Ba2Sr6Ca [C2/m, no. 12], (100) surface, 12.5 Å thick film by r2SCAN → specific surface energy 0.42 J/m2
scheelite-type CaWO4, (101) surface, 4.7 Å thick film by MACE-MPA-0 (machine-learned potential) → specific surface energy 0.48 J/m2